First-principles data

PBEsol run on MoP2 (100) in #36, film thickness 9.4 Å finished: surface energy γ = 2.55 J/m²
HISS run on SrRh6SbAs3 in #187 finished: DOS within ~0.4 eV of EF = 0.364 states/eV per atom